Q: What does r2SCAN+U give for CuMg3Ni2O6 (space group Cm)?
A: The net magnetic moment is 0.0 μB per atom.

Q: What does r²SCAN give for Ba8Sc2Cr4Hf5Ge2V2O20 (space group P4/mmm) (remark: the magnetic order is undecided)?
A: The net magnetic moment is 0.2 μB per atom.

Q: What does r²SCAN give for rhombohedral YV₅Co₃ (space group R-3m) (remark: the magnetic order is undecided)?
A: The net magnetic moment is 0.4 μB per atom.

Q: What does r²SCAN give for hexagonal Ge₃MoN₃ (space group P6₃/mmc)?
A: The net magnetic moment is 0.0 μB per atom.

Task: estimate the r²SCAN result for monoclinic Ba₇Ir₆O₁₉ (space group C2/m).
Answer: net magnetic moment 0.0 μB per atom

Q: What does r²SCAN give for monoclinic GeSe₂S (space group P2₁/c)?
A: The net magnetic moment is 0.0 μB per atom.

Q: What does r2SCAN+U give for HfO2 (space group P-31m)?
A: The net magnetic moment is 0.0 μB per atom.

Task: estimate the r²SCAN result for Fe2SnGe (space group P-3m1) (remark: the magnetic order is undecided).
Answer: net magnetic moment 1.2 μB per atom

Task: estimate the r²SCAN result for orthorhombic Ge₂WO₅ (space group Pbcn).
Answer: net magnetic moment 0.0 μB per atom

Q: What does r²SCAN give for monoclinic Na₂Ti₅Se₈ (space group C2/m)?
A: The net magnetic moment is 0.4 μB per atom.

Q: What does r²SCAN give for cubic Pa (protactinium) (space group Pm-3n)?
A: The net magnetic moment is 0.0 μB per atom.

Task: estimate the HSE result for cubic CaCu₃O₄ (space group Pm-3n).
Answer: net magnetic moment 0.0 μB per atom

Task: estimate the r²SCAN result for tetragonal CuCoSe₂ (space group P-42m).
Answer: net magnetic moment 0.0 μB per atom

Q: What does r²SCAN give for tetragonal Ba₂SnMo₂N₄ (space group I4/mmm)?
A: The net magnetic moment is 0.2 μB per atom.

Task: estimate the r²SCAN result for Fe2Co4NiBe (space group P4/mmm).
Answer: net magnetic moment 1.6 μB per atom

Q: What does r²SCAN give for cubic Ba₂AlOsO₆ (space group Fm-3m)?
A: The net magnetic moment is 0.0 μB per atom.

Task: estimate the r²SCAN result for orthorhombic Ir₂Si₃ (space group Pbcn).
Answer: net magnetic moment 0.0 μB per atom

Task: estimate the r²SCAN result for FeGa2Sn (space group P-4) (remark: the magnetic order is undecided).
Answer: net magnetic moment 0.6 μB per atom

Task: estimate the r2SCAN+U result for RbFe3Mo2O11 (space group P321).
Answer: net magnetic moment 0.0 μB per atom

Q: What does r²SCAN give for orthorhombic Fe₂B₃ (space group Cmcm)?
A: The net magnetic moment is 0.0 μB per atom.

Q: What does r²SCAN give for GdCuO2 (space group R-3m)?
A: The net magnetic moment is 0.0 μB per atom.

Q: What does r2SCAN+rVV10 give for trigonal K₃Mg₃Co₅Ir₄O₂₄ (space group P312) (remark: the magnetic order is undecided)?
A: The net magnetic moment is 0.3 μB per atom.

Task: estimate the r²SCAN result for hexagonal YFeCo₃Ni (space group P-6m2).
Answer: net magnetic moment 1.3 μB per atom

Task: estimate the LAK result for orthorhombic Ca₂AuRuO₆ (space group Imma) (remark: the magnetic order is undecided).
Answer: net magnetic moment 0.3 μB per atom